Relaxed structures from a DFT study of the reaction AlMe3 → AlMe2* + Me* (dissociative adsorption) on bare Cu2O(111)

They can include metastable forms, forms that only their symmetry keeps from distorting, and reference structures, such as a clean host or a free molecule. Many lattices were held, and may come from another functional. Learned potentials proposed many of the starting structures, and made any amorphous part.

A slab (1 Al, 3 C, 64 Cu, 9 H and 32 O atoms), relaxed in r2SCAN+rVV10 with the first 48 atoms held:
109
Lattice="11.9648 0 0 -5.9824 10.3618 0 0 0 25" pbc="T T F"
O 3.5 1.739 6
O 9.482 1.739 6
O 0.509 6.92 6
O 6.491 6.92 6
Cu -1.04 2.603 6.627
Cu 4.942 2.603 6.627
Cu -4.031 7.784 6.627
Cu 1.951 7.784 6.627
Cu 3.378 0.077 6.687
Cu 9.361 0.077 6.687
Cu 2.124 2.662 6.716
Cu 8.107 2.662 6.716
Cu 0.387 5.258 6.687
Cu 6.369 5.258 6.687
Cu -0.867 7.843 6.716
Cu 5.116 7.843 6.716
O 0.505 3.472 7.111
O 6.487 3.472 7.111
O -2.486 8.653 7.111
O 3.496 8.653 7.111
Cu -2.011 4.684 7.224
Cu 3.971 4.684 7.224
Cu -5.002 9.865 7.224
Cu 0.98 9.865 7.224
O -0.15 0.395 8.472
O 5.833 0.395 8.472
O -3.141 5.576 8.472
O 2.842 5.576 8.472
Cu 0.05 3.676 8.914
Cu 6.032 3.676 8.914
Cu -2.941 8.857 8.914
Cu 3.041 8.857 8.914
Cu 1.334 1.229 9.211
Cu 4.325 1.218 9.158
Cu 7.316 1.229 9.211
Cu 10.308 1.218 9.158
Cu -1.658 6.41 9.211
Cu 1.334 6.399 9.158
Cu 4.325 6.41 9.211
Cu 7.316 6.399 9.158
Cu 2.772 3.872 9.252
Cu 8.754 3.872 9.252
Cu -0.219 9.053 9.252
Cu 5.763 9.053 9.252
O 2.842 2.11 9.836
O 8.824 2.11 9.836
O -0.149 7.291 9.836
O 5.833 7.291 9.836
O -3.339 8.894 10.728
O 2.845 9.189 10.743
O -0.231 3.774 10.765
O 5.832 3.835 10.77
Cu 4.291 4.731 11.312
Cu 1.233 9.9 11.332
Cu 5.734 2.083 11.377
Cu 1.256 4.727 11.352
Cu -3.213 7.161 11.413
Cu 2.817 7.445 11.393
Cu -1.83 9.77 11.363
Cu 7.331 4.656 11.53
Cu -4.758 9.854 11.478
Cu 4.343 9.975 11.543
Cu -0.151 2.101 11.607
Cu -1.665 4.677 11.551
Cu 5.531 7.107 11.618
Cu 2.834 2.024 11.663
Cu 8.934 2.23 11.662
Cu 0.005 7.287 11.659
O 2.77 5.665 11.89
O 5.632 0.321 11.959
O -3.158 5.518 12.301
O -0.147 0.391 12.373
Cu 7.14 7.911 13.26
O 2.896 1.875 13.499
O 9.026 2.407 13.498
O 5.459 7.014 13.451
O 0.145 7.35 13.493
Cu 2.833 0.062 13.63
Cu 6.577 0.636 13.566
Cu 3.017 4.782 13.552
Cu -1.548 8.006 13.668
Cu 4.112 8.22 13.779
Cu 7.334 2.984 13.938
Cu -1.335 3.199 13.911
Cu 5.533 5.225 13.867
Cu 0.242 5.552 13.915
Cu 1.498 8.532 13.907
Cu 8.936 0.642 13.983
Cu 4.413 2.779 13.999
Cu 1.484 2.942 13.988
Cu 8.388 5.876 14.105
O -3.218 8.641 14.099
Cu -5.799 10.06 14.112
O 2.951 9.335 14.617
O 5.832 3.635 14.683
O 0.14 3.914 14.654
H 7.995 5.238 15.701
H 5.328 9.89 15.739
Al -3.873 8.362 15.75
C 7.865 6.307 16.051
C 6.302 9.431 16.057
H 6.826 6.25 16.402
H 5.876 8.559 16.579
H -5.285 10.129 16.812
H -3.436 6.287 16.926
H -1.709 8.536 17.124
H -2.512 10.103 17.064
C -2.691 9.024 17.156
H -3.092 8.858 18.163

A slab (1 Al, 3 C, 64 Cu, 9 H and 32 O atoms), relaxed in r2SCAN+rVV10 with the first 48 atoms held:
109
Lattice="11.9648 0 0 -5.9824 10.3618 0 0 0 25" pbc="T T F"
O 3.5 1.739 6
O 9.482 1.739 6
O 0.509 6.92 6
O 6.491 6.92 6
Cu -1.04 2.603 6.627
Cu 4.942 2.603 6.627
Cu -4.031 7.784 6.627
Cu 1.951 7.784 6.627
Cu 3.378 0.077 6.687
Cu 9.361 0.077 6.687
Cu 2.124 2.662 6.716
Cu 8.107 2.662 6.716
Cu 0.387 5.258 6.687
Cu 6.369 5.258 6.687
Cu -0.867 7.843 6.716
Cu 5.116 7.843 6.716
O 0.505 3.472 7.111
O 6.487 3.472 7.111
O -2.486 8.653 7.111
O 3.496 8.653 7.111
Cu -2.011 4.684 7.224
Cu 3.971 4.684 7.224
Cu -5.002 9.865 7.224
Cu 0.98 9.865 7.224
O -0.15 0.395 8.472
O 5.833 0.395 8.472
O -3.141 5.576 8.472
O 2.842 5.576 8.472
Cu 0.05 3.676 8.914
Cu 6.032 3.676 8.914
Cu -2.941 8.857 8.914
Cu 3.041 8.857 8.914
Cu 1.334 1.229 9.211
Cu 4.325 1.218 9.158
Cu 7.316 1.229 9.211
Cu 10.308 1.218 9.158
Cu -1.658 6.41 9.211
Cu 1.334 6.399 9.158
Cu 4.325 6.41 9.211
Cu 7.316 6.399 9.158
Cu 2.772 3.872 9.252
Cu 8.754 3.872 9.252
Cu -0.219 9.053 9.252
Cu 5.763 9.053 9.252
O 2.842 2.11 9.836
O 8.824 2.11 9.836
O -0.149 7.291 9.836
O 5.833 7.291 9.836
O -3.324 8.88 10.733
O 2.809 9.172 10.736
O -0.214 3.827 10.756
O 5.829 3.803 10.767
Cu 4.318 4.738 11.312
Cu 1.287 4.757 11.344
Cu 1.204 9.885 11.329
Cu 5.726 2.058 11.395
Cu -3.238 7.168 11.45
Cu 2.839 7.446 11.42
Cu -1.83 9.748 11.397
Cu -0.159 2.134 11.531
Cu 7.322 4.635 11.519
Cu -1.668 4.685 11.541
Cu -4.747 9.827 11.48
Cu 4.31 9.972 11.491
Cu 5.621 7.127 11.644
Cu 2.837 1.958 11.665
Cu 8.93 2.216 11.665
Cu 0.026 7.251 11.655
O 2.809 5.667 11.906
O 5.621 0.305 12.003
O -0.173 0.419 12.24
O -3.169 5.506 12.284
Cu 7.184 7.985 13.374
O 2.886 1.729 13.496
O 9.022 2.358 13.503
Cu 2.984 4.671 13.51
O 5.529 7.007 13.475
O 0.202 7.264 13.484
Cu 6.625 0.53 13.588
Cu -1.48 7.909 13.735
Cu -3.213 10.264 13.683
Cu 5.534 5.199 13.824
Cu 4.167 8.216 13.792
Cu 7.31 2.926 13.896
Cu -1.329 3.138 13.904
Cu 0.28 5.463 13.906
Cu 1.538 8.46 13.914
Cu 8.967 0.595 14.009
Cu 4.379 2.692 13.966
Cu 1.492 2.823 13.987
Cu -5.875 10.203 14.011
Cu 8.407 5.702 14.102
O -3.121 8.502 14.318
O 5.794 3.586 14.615
O 0.162 3.825 14.643
O 2.964 9.287 14.637
H 7.897 4.898 15.602
H 6.501 8.422 15.761
C 6.448 9.543 15.779
Al -3.426 7.83 15.904
C 8.029 5.889 16.122
H -4.604 9.971 16.215
H 5.635 9.732 16.491
H 7.034 5.992 16.577
H -3.217 5.639 16.912
H -2.294 9.594 17.365
C -2.548 8.536 17.475
H -1.614 7.993 17.663
H -3.162 8.436 18.376

A slab (1 Al, 3 C, 64 Cu, 9 H and 32 O atoms), relaxed in r2SCAN+rVV10 with the first 48 atoms held:
109
Lattice="11.9648 0 0 -5.9824 10.3618 0 0 0 25" pbc="T T F"
O 3.5 1.739 6
O 9.482 1.739 6
O 0.509 6.92 6
O 6.491 6.92 6
Cu -1.04 2.603 6.627
Cu 4.942 2.603 6.627
Cu -4.031 7.784 6.627
Cu 1.951 7.784 6.627
Cu 3.378 0.077 6.687
Cu 9.361 0.077 6.687
Cu 2.124 2.662 6.716
Cu 8.107 2.662 6.716
Cu 0.387 5.258 6.687
Cu 6.369 5.258 6.687
Cu -0.867 7.843 6.716
Cu 5.116 7.843 6.716
O 0.505 3.472 7.111
O 6.487 3.472 7.111
O -2.486 8.653 7.111
O 3.496 8.653 7.111
Cu -2.011 4.684 7.224
Cu 3.971 4.684 7.224
Cu -5.002 9.865 7.224
Cu 0.98 9.865 7.224
O -0.15 0.395 8.472
O 5.833 0.395 8.472
O -3.141 5.576 8.472
O 2.842 5.576 8.472
Cu 0.05 3.676 8.914
Cu 6.032 3.676 8.914
Cu -2.941 8.857 8.914
Cu 3.041 8.857 8.914
Cu 1.334 1.229 9.211
Cu 4.325 1.218 9.158
Cu 7.316 1.229 9.211
Cu 10.308 1.218 9.158
Cu -1.658 6.41 9.211
Cu 1.334 6.399 9.158
Cu 4.325 6.41 9.211
Cu 7.316 6.399 9.158
Cu 2.772 3.872 9.252
Cu 8.754 3.872 9.252
Cu -0.219 9.053 9.252
Cu 5.763 9.053 9.252
O 2.842 2.11 9.836
O 8.824 2.11 9.836
O -0.149 7.291 9.836
O 5.833 7.291 9.836
O 5.715 3.757 10.74
O -0.131 3.921 10.743
O -3.341 8.888 10.711
O 2.737 9.098 10.73
Cu -4.704 10.031 11.228
Cu 4.284 4.777 11.324
Cu 5.66 2.02 11.384
Cu -0.145 2.202 11.437
Cu 7.224 4.579 11.428
Cu 1.341 4.828 11.422
Cu -3.262 7.156 11.379
Cu -1.868 9.727 11.444
Cu 1.16 9.864 11.351
Cu 4.248 9.929 11.409
Cu -1.654 4.692 11.458
Cu 2.804 7.398 11.451
Cu 2.803 1.896 11.679
Cu 8.907 2.131 11.671
Cu 5.85 7.006 11.699
Cu -0.253 7.386 11.672
O 5.581 0.293 12.031
O -0.229 0.448 12.052
O 8.731 5.433 12.076
O 2.842 5.686 12.098
Cu 6.35 8.99 13.145
O 2.77 1.611 13.524
O 9.037 2.168 13.514
Cu 3.165 4.488 13.526
O -0.339 7.551 13.515
Cu 6.568 0.459 13.633
O 5.839 6.802 13.616
Cu 4.262 7.882 13.732
Cu -2.124 8.004 13.685
Cu 1.411 2.856 13.844
Cu -1.367 3.151 13.762
Cu 5.638 4.919 13.78
Cu -0.106 5.734 13.756
Cu 1.294 8.383 13.795
Cu -3.549 10.185 13.836
Cu 8.966 0.335 13.867
Cu 7.346 2.747 13.93
Cu 8.622 5.42 13.927
Cu -0.265 0.782 13.954
Cu 4.328 2.451 14.004
O -3.882 8.388 14.205
O 0.125 4.042 14.304
O 2.92 8.947 14.33
O 5.78 3.303 14.618
Al 7.109 7.107 14.961
C -0.265 0.867 15.848
H -2.668 4.868 15.849
C 8.437 5.564 15.851
H 10.769 0.44 16.241
H -0.18 1.903 16.196
H 0.57 0.292 16.268
H 7.631 5.05 16.384
H 5.377 8.353 16.387
H -3.177 6.408 16.462
C 6.075 7.526 16.556
H 5.475 6.664 16.874
H 6.705 7.808 17.406

A slab (1 Al, 3 C, 64 Cu, 9 H and 32 O atoms), relaxed in r2SCAN+rVV10 with the first 48 atoms held:
109
Lattice="11.9648 0 0 -5.9824 10.3618 0 0 0 25" pbc="T T F"
O 3.5 1.739 6
O 9.482 1.739 6
O 0.509 6.92 6
O 6.491 6.92 6
Cu -1.04 2.603 6.627
Cu 4.942 2.603 6.627
Cu -4.031 7.784 6.627
Cu 1.951 7.784 6.627
Cu 3.378 0.077 6.687
Cu 9.361 0.077 6.687
Cu 2.124 2.662 6.716
Cu 8.107 2.662 6.716
Cu 0.387 5.258 6.687
Cu 6.369 5.258 6.687
Cu -0.867 7.843 6.716
Cu 5.116 7.843 6.716
O 0.505 3.472 7.111
O 6.487 3.472 7.111
O -2.486 8.653 7.111
O 3.496 8.653 7.111
Cu -2.011 4.684 7.224
Cu 3.971 4.684 7.224
Cu -5.002 9.865 7.224
Cu 0.98 9.865 7.224
O -0.15 0.395 8.472
O 5.833 0.395 8.472
O -3.141 5.576 8.472
O 2.841 5.576 8.472
Cu 0.05 3.676 8.914
Cu 6.032 3.676 8.914
Cu -2.941 8.857 8.914
Cu 3.041 8.857 8.914
Cu 1.334 1.229 9.211
Cu 4.325 1.218 9.158
Cu 7.316 1.229 9.211
Cu 10.307 1.218 9.158
Cu -1.658 6.41 9.211
Cu 1.334 6.399 9.158
Cu 4.325 6.41 9.211
Cu 7.316 6.399 9.158
Cu 2.772 3.872 9.252
Cu 8.754 3.872 9.252
Cu -0.219 9.053 9.252
Cu 5.763 9.053 9.252
O 2.842 2.11 9.836
O 8.824 2.11 9.836
O -0.149 7.291 9.836
O 5.833 7.291 9.836
O -0.212 3.909 10.74
O -3.287 8.82 10.742
O 2.754 9.072 10.742
O 5.797 3.779 10.756
Cu 4.297 4.739 11.285
Cu -4.702 9.878 11.312
Cu 1.182 9.893 11.314
Cu 5.72 2.041 11.401
Cu -0.19 2.182 11.412
Cu 1.29 4.786 11.387
Cu -1.818 9.711 11.444
Cu 4.271 9.945 11.357
Cu 7.3 4.561 11.528
Cu -1.715 4.684 11.501
Cu -3.238 7.124 11.527
Cu 2.81 7.362 11.451
Cu 2.748 1.87 11.666
Cu 8.816 1.985 11.662
Cu 5.79 6.995 11.661
Cu -0.114 7.385 11.661
O -0.196 0.442 12.005
O 2.811 5.616 12.038
O 5.616 0.312 12.054
O 8.754 5.423 12.303
Cu 5.913 9.551 13.423
O 2.621 1.574 13.5
O 8.931 1.869 13.496
Cu 3.143 4.421 13.461
O 5.694 6.557 13.472
O -0.041 7.461 13.498
Cu -1.51 2.917 13.573
Cu -0.018 5.619 13.635
Cu 6.598 0.106 13.674
Cu 1.296 2.8 13.842
Cu -1.777 8.005 13.821
Cu 7.252 2.496 13.93
Cu 5.608 4.769 13.922
Cu 7.167 7.566 13.944
Cu 4.372 7.752 13.943
Cu -3.513 10.13 13.873
Cu 9.019 0.097 13.993
Cu 4.201 2.372 14.015
Cu 1.561 8.221 13.969
Cu -2.76 5.212 14.126
O -0.095 3.895 14.335
O -3.37 8.465 14.546
O 5.713 3.112 14.639
O 3.115 8.796 14.679
Al -0.977 4.23 15.945
H 7.922 5.085 15.952
C -2.965 5.296 16.055
H 9.635 2.027 16.314
H -2.838 6.349 16.321
H -0.6 1.711 16.42
H 0.037 6.574 16.427
C -1.379 2.444 16.671
H 1.166 5.301 16.884
C 0.104 5.575 16.878
H 9.239 4.706 16.955
H 10.523 2.461 17.767
H -0.2 5.688 17.925

A slab (1 Al, 3 C, 64 Cu, 9 H and 32 O atoms), relaxed in r2SCAN+rVV10 with the first 48 atoms held:
109
Lattice="11.9648 0 0 -5.9824 10.3618 0 0 0 25" pbc="T T F"
O 3.5 1.739 6
O 9.482 1.739 6
O 0.509 6.92 6
O 6.491 6.92 6
Cu -1.04 2.603 6.627
Cu 4.942 2.603 6.627
Cu -4.031 7.784 6.627
Cu 1.951 7.784 6.627
Cu 3.378 0.077 6.687
Cu 9.361 0.077 6.687
Cu 2.124 2.662 6.716
Cu 8.107 2.662 6.716
Cu 0.387 5.258 6.687
Cu 6.369 5.258 6.687
Cu -0.867 7.843 6.716
Cu 5.116 7.843 6.716
O 0.505 3.472 7.111
O 6.487 3.472 7.111
O -2.486 8.653 7.111
O 3.496 8.653 7.111
Cu -2.011 4.684 7.224
Cu 3.971 4.684 7.224
Cu -5.002 9.865 7.224
Cu 0.98 9.865 7.224
O -0.15 0.395 8.472
O 5.833 0.395 8.472
O -3.141 5.576 8.472
O 2.841 5.576 8.472
Cu 0.05 3.676 8.914
Cu 6.032 3.676 8.914
Cu -2.941 8.857 8.914
Cu 3.041 8.857 8.914
Cu 1.334 1.229 9.211
Cu 4.325 1.218 9.158
Cu 7.316 1.229 9.211
Cu 10.307 1.218 9.158
Cu -1.658 6.41 9.211
Cu 1.334 6.399 9.158
Cu 4.325 6.41 9.211
Cu 7.316 6.399 9.158
Cu 2.772 3.872 9.252
Cu 8.754 3.872 9.252
Cu -0.219 9.053 9.252
Cu 5.763 9.053 9.252
O 2.842 2.11 9.836
O 8.824 2.11 9.836
O -0.149 7.291 9.836
O 5.833 7.291 9.836
O -0.209 3.908 10.741
O -3.283 8.824 10.743
O 2.756 9.072 10.743
O 5.798 3.78 10.756
Cu 4.298 4.739 11.285
Cu -4.7 9.878 11.315
Cu 1.184 9.895 11.312
Cu 5.722 2.043 11.403
Cu -0.187 2.181 11.414
Cu 1.293 4.785 11.39
Cu -1.813 9.714 11.446
Cu 4.274 9.944 11.359
Cu 7.302 4.562 11.526
Cu -1.712 4.683 11.5
Cu -3.235 7.127 11.525
Cu 2.812 7.361 11.451
Cu 2.751 1.872 11.666
Cu 8.823 1.983 11.662
Cu 5.798 6.992 11.66
Cu -0.11 7.387 11.661
O -0.193 0.441 12.009
O 2.813 5.617 12.041
O 5.621 0.315 12.057
O 8.757 5.424 12.299
Cu 5.921 9.562 13.438
O 2.627 1.585 13.502
O 8.941 1.863 13.496
Cu 3.156 4.429 13.468
O 5.712 6.56 13.473
O -0.029 7.467 13.498
Cu -1.506 2.918 13.575
Cu -0.012 5.624 13.639
Cu 6.611 0.103 13.671
Cu 1.302 2.809 13.844
Cu -1.763 8.014 13.822
Cu 7.263 2.494 13.929
Cu 5.622 4.772 13.923
Cu 7.182 7.574 13.943
Cu -3.504 10.14 13.876
Cu 9.034 0.091 13.995
Cu 4.211 2.377 14.015
Cu 4.389 7.75 13.95
Cu 1.574 8.221 13.977
Cu -2.758 5.216 14.122
O -0.093 3.9 14.338
O -3.356 8.475 14.547
O 5.725 3.114 14.637
O 3.129 8.792 14.686
Al -0.975 4.239 15.946
H 7.925 5.129 15.937
C -2.957 5.31 16.051
H 9.648 2.028 16.316
H -2.806 6.357 16.329
H -0.587 1.725 16.445
H 0.052 6.581 16.413
C -1.373 2.454 16.681
H 9.223 4.701 16.945
H 1.165 5.306 16.901
C 0.104 5.587 16.876
H 10.514 2.478 17.776
H -0.214 5.714 17.917

A slab (1 Al, 3 C, 64 Cu, 9 H and 32 O atoms), relaxed in r2SCAN+rVV10 with the first 48 atoms held:
109
Lattice="11.9648 0 0 -5.9824 10.3618 0 0 0 25" pbc="T T F"
O 3.5 1.739 6
O 9.482 1.739 6
O 0.509 6.92 6
O 6.491 6.92 6
Cu -1.04 2.603 6.627
Cu 4.942 2.603 6.627
Cu -4.031 7.784 6.627
Cu 1.951 7.784 6.627
Cu 3.378 0.077 6.687
Cu 9.361 0.077 6.687
Cu 2.124 2.662 6.716
Cu 8.107 2.662 6.716
Cu 0.387 5.258 6.687
Cu 6.369 5.258 6.687
Cu -0.867 7.843 6.716
Cu 5.116 7.843 6.716
O 0.505 3.472 7.111
O 6.487 3.472 7.111
O -2.486 8.653 7.111
O 3.496 8.653 7.111
Cu -2.011 4.684 7.224
Cu 3.971 4.684 7.224
Cu -5.002 9.865 7.224
Cu 0.98 9.865 7.224
O -0.15 0.395 8.472
O 5.833 0.395 8.472
O -3.141 5.576 8.472
O 2.841 5.576 8.472
Cu 0.05 3.676 8.914
Cu 6.032 3.676 8.914
Cu -2.941 8.857 8.914
Cu 3.041 8.857 8.914
Cu 1.334 1.229 9.211
Cu 4.325 1.218 9.158
Cu 7.316 1.229 9.211
Cu 10.307 1.218 9.158
Cu -1.658 6.41 9.211
Cu 1.334 6.399 9.158
Cu 4.325 6.41 9.211
Cu 7.316 6.399 9.158
Cu 2.772 3.872 9.252
Cu 8.754 3.872 9.252
Cu -0.219 9.053 9.252
Cu 5.763 9.053 9.252
O 2.842 2.11 9.836
O 8.824 2.11 9.836
O -0.149 7.291 9.836
O 5.833 7.291 9.836
O -0.269 3.89 10.738
O 2.722 8.956 10.744
O -3.285 9.099 10.727
O 5.798 3.686 10.754
Cu 1.319 4.689 11.302
Cu 7.246 4.707 11.316
Cu 4.224 9.913 11.289
Cu -1.759 4.78 11.387
Cu 2.804 7.221 11.393
Cu -3.282 7.376 11.411
Cu -4.77 9.989 11.392
Cu 5.782 1.977 11.48
Cu -0.292 2.186 11.46
Cu 4.326 4.554 11.456
Cu 1.234 9.769 11.491
Cu -1.761 9.866 11.474
Cu 8.765 1.848 11.664
Cu 2.688 2.185 11.659
Cu 5.756 7.037 11.661
Cu -0.311 7.234 11.665
O 2.855 5.489 12.042
O 8.7 5.645 12.037
O 11.665 0.447 12.071
O 5.747 0.269 12.222
O 8.793 1.476 13.489
O 2.522 2.278 13.491
Cu 8.479 4.469 13.511
O 5.75 6.741 13.496
O -0.525 7.204 13.5
Cu 5.299 9.665 13.528
Cu 1.826 5.434 13.634
Cu -2.086 8.192 13.597
Cu 2.447 0.437 13.661
Cu 4.263 2.822 13.81
Cu 7.069 7.967 13.845
Cu 10.105 2.694 13.934
Cu 0.945 3.128 13.92
Cu 5.952 4.949 13.902
Cu 1.17 7.803 13.92
Cu 2.836 10.051 13.942
Cu 5.36 0.22 14.05
Cu 7.291 2.422 13.981
Cu -0.567 5.423 13.981
Cu 4.198 7.6 14.002
O -3.535 9.081 14.367
O 5.838 3.282 14.576
O -0.591 3.751 14.637
O 2.714 8.389 14.637
H 4.4 0.719 15.51
H -0.717 9.38 15.461
C -1.336 10.119 16.037
Al -3.165 9.21 16.214
H -2.268 6.77 16.251
H 1.48 1.066 16.471
H 7.975 6.783 16.628
H -5.575 10.037 16.598
C -3.048 7.327 16.792
C 1.403 0.048 16.879
H 5.256 0.049 16.896
H -2.815 7.217 17.858
H 1.392 0.156 17.97

A slab (1 Al, 3 C, 64 Cu, 9 H and 32 O atoms), relaxed in r2SCAN+rVV10 with the first 48 atoms held:
109
Lattice="11.9648 0 0 -5.9824 10.3618 0 0 0 25" pbc="T T F"
O 3.5 1.739 6
O 9.482 1.739 6
O 0.509 6.92 6
O 6.491 6.92 6
Cu -1.04 2.603 6.627
Cu 4.942 2.603 6.627
Cu -4.031 7.784 6.627
Cu 1.951 7.784 6.627
Cu 3.378 0.077 6.687
Cu 9.361 0.077 6.687
Cu 2.124 2.662 6.716
Cu 8.107 2.662 6.716
Cu 0.387 5.258 6.687
Cu 6.369 5.258 6.687
Cu -0.867 7.843 6.716
Cu 5.116 7.843 6.716
O 0.505 3.472 7.111
O 6.487 3.472 7.111
O -2.486 8.653 7.111
O 3.496 8.653 7.111
Cu -2.011 4.684 7.224
Cu 3.971 4.684 7.224
Cu -5.002 9.865 7.224
Cu 0.98 9.865 7.224
O -0.15 0.395 8.472
O 5.833 0.395 8.472
O -3.141 5.576 8.472
O 2.842 5.576 8.472
Cu 0.05 3.676 8.914
Cu 6.032 3.676 8.914
Cu -2.941 8.857 8.914
Cu 3.041 8.857 8.914
Cu 1.334 1.229 9.211
Cu 4.325 1.218 9.158
Cu 7.316 1.229 9.211
Cu 10.308 1.218 9.158
Cu -1.658 6.41 9.211
Cu 1.334 6.399 9.158
Cu 4.325 6.41 9.211
Cu 7.316 6.399 9.158
Cu 2.772 3.872 9.252
Cu 8.754 3.872 9.252
Cu -0.219 9.053 9.252
Cu 5.763 9.053 9.252
O 2.842 2.11 9.836
O 8.824 2.11 9.836
O -0.149 7.291 9.836
O 5.833 7.291 9.836
O 2.653 8.877 10.735
O -3.173 9.184 10.736
O -0.189 3.817 10.76
O 5.792 3.803 10.76
Cu -1.688 4.763 11.318
Cu -4.773 9.902 11.342
Cu -0.269 2.07 11.382
Cu 7.268 4.763 11.365
Cu -3.156 7.458 11.416
Cu 4.15 9.75 11.397
Cu 1.321 4.634 11.477
Cu 4.331 4.664 11.524
Cu 2.759 7.16 11.454
Cu 1.237 9.822 11.501
Cu -1.667 9.972 11.499
Cu 5.831 2.114 11.551
Cu -0.338 7.159 11.645
Cu 8.824 1.975 11.661
Cu 2.944 2.209 11.666
Cu 5.94 7.295 11.661
O -3.189 5.691 11.936
O 11.603 0.321 11.992
O 2.809 5.467 12.232
O 5.81 0.401 12.29
Cu 1.25 7.941 13.446
O 8.889 1.811 13.495
O 3.036 2.362 13.507
O -0.427 7.053 13.476
O 6.076 7.361 13.491
Cu 0.595 0.614 13.596
Cu 9.038 4.736 13.551
Cu 4.394 8.037 13.731
Cu 2.817 10.359 13.697
Cu -0.403 5.237 13.845
Cu -1.823 8.228 13.766
Cu 7.477 2.902 13.936
Cu 4.642 3.166 13.89
Cu 6.186 5.55 13.858
Cu -4.496 8.505 13.885
Cu 2.964 0.598 13.998
Cu -1.566 2.74 13.984
Cu 1.36 2.984 13.955
Cu 2.419 5.568 14.066
Cu 0.003 10.247 14.091
O 2.77 8.635 14.352
O 6.136 3.899 14.575
O -3.036 9.282 14.606
O -0.165 3.632 14.658
H 1.328 6.126 15.46
H -0.129 8.965 15.466
H 3.212 6.129 15.648
H 6.95 0.125 15.667
C 2.214 6.403 16.089
Al 2.343 8.429 16.14
C 0.617 9.509 16.099
H 2.124 5.774 16.978
H 0.064 9.789 17
H 4.717 8.643 17.119
H 3.946 10.225 17.052
C 3.763 9.164 17.268
H 3.535 9.099 18.338

A slab (64 Cu and 32 O atoms), relaxed in r2SCAN+rVV10 with the first 48 atoms held:
96
Lattice="11.9648 0 0 -5.9824 10.3618 0 0 0 25" pbc="T T F"
O 3.5 1.739 6
O 9.482 1.739 6
O 0.509 6.92 6
O 6.491 6.92 6
Cu -1.04 2.603 6.627
Cu 4.942 2.603 6.627
Cu -4.031 7.784 6.627
Cu 1.951 7.784 6.627
Cu 3.378 0.077 6.687
Cu 9.361 0.077 6.687
Cu 2.124 2.662 6.716
Cu 8.107 2.662 6.716
Cu 0.387 5.258 6.687
Cu 6.369 5.258 6.687
Cu -0.867 7.843 6.716
Cu 5.116 7.843 6.716
O 0.505 3.472 7.111
O 6.487 3.472 7.111
O -2.486 8.653 7.111
O 3.496 8.653 7.111
Cu -2.011 4.684 7.224
Cu 3.971 4.684 7.224
Cu -5.002 9.865 7.224
Cu 0.98 9.865 7.224
O -0.15 0.395 8.472
O 5.833 0.395 8.472
O -3.141 5.576 8.472
O 2.842 5.576 8.472
Cu 0.05 3.676 8.914
Cu 6.032 3.676 8.914
Cu -2.941 8.857 8.914
Cu 3.041 8.857 8.914
Cu 1.334 1.229 9.211
Cu 4.325 1.218 9.158
Cu 7.316 1.229 9.211
Cu 10.308 1.218 9.158
Cu -1.658 6.41 9.211
Cu 1.334 6.399 9.158
Cu 4.325 6.41 9.211
Cu 7.316 6.399 9.158
Cu 2.772 3.872 9.252
Cu 8.754 3.872 9.252
Cu -0.219 9.053 9.252
Cu 5.763 9.053 9.252
O 2.842 2.11 9.836
O 8.824 2.11 9.836
O -0.149 7.291 9.836
O 5.833 7.291 9.836
O -0.155 3.856 10.743
O -3.338 8.908 10.722
O 2.73 9.074 10.738
O 5.759 3.773 10.751
Cu 7.3 4.642 11.323
Cu 4.278 4.74 11.299
Cu -4.777 9.922 11.308
Cu 1.167 9.874 11.344
Cu 5.684 2.035 11.387
Cu 1.311 4.797 11.381
Cu -3.224 7.196 11.424
Cu -1.832 9.723 11.422
Cu 4.228 9.944 11.389
Cu -0.186 2.147 11.46
Cu -1.652 4.665 11.463
Cu 2.801 7.368 11.458
Cu 2.755 1.81 11.669
Cu 8.864 2.106 11.674
Cu 5.677 7.031 11.67
Cu -0.129 7.284 11.673
O 5.601 0.308 12.043
O 11.7 0.421 12.095
O 8.787 5.477 12.096
O 2.826 5.631 12.067
Cu 3.013 4.298 13.399
Cu 5.986 9.469 13.434
O 2.676 1.367 13.492
O 8.903 2.121 13.529
O 5.467 6.581 13.49
O -0.068 7.308 13.517
Cu 6.529 0.262 13.684
Cu 7.977 4.99 13.737
Cu 1.354 2.615 13.832
Cu -1.479 3.039 13.774
Cu 0.05 5.474 13.761
Cu -1.818 7.823 13.803
Cu 4.207 7.873 13.883
Cu 1.45 8.284 13.901
Cu -3.509 9.921 13.864
Cu 8.918 0.326 13.959
Cu 4.195 2.289 14.002
Cu 7.217 2.661 14.037
Cu 5.534 4.806 14.006
Cu 7.05 7.395 13.984
O 0.074 3.767 14.342
O -3.429 8.234 14.521
O 2.976 8.996 14.565
O 5.616 3.14 14.714
